Computed values

At the r²SCAN level, phosphorus in place of an niobium atom in amorphous NbN (average over sites) (remark: not checked against measurements; a learned potential made the glass; some hops don't start from their lowest state; sites were chosen for an easy hop of the host's atom) shows a vacancy-mediated migration barrier into an adjacent Nb vacancy of 1.01 eV.